First-principles data

DFT (r2SCAN) run on Ba6AgSi2 in Immm finished: NN Si–Si separation = 2.44 Å, nearest-neighbour bond length d(Ba–Si) = 3.30 Å, nearest-neighbour bond length d(Ba–Ag) = 3.39 Å